Simulation summary

Formula; Symmetry; Case; Method; Result
1T-palladium ditelluride; -; -; LDA (VWN); density of states within about 0.4 eV of the Fermi level 0.502 states/eV per atom
Co4Zn; I4/m; -; r2SCAN+SOC; "density of states within about 0.2 eV of the Fermi level 0.703 states/eV per atom; largest spin moment on one atom 1.798 μB; largest orbital moment on one atom, in size 0.074 μB"
InGa4P4Sb; Imm2; (100) surface, 7.9 Å film; r²SCAN; electron affinity 3.9 eV
CuAgMoTe4; P222; -; r2SCAN+rVV10; "density 6.144 g/cm³; mean distance to the nearest neighbour 2.586 Å; mean distance from Cu to its 6 nearest neighbours 2.667 Å; mean distance from Ag to its 6 nearest neighbours 2.834 Å"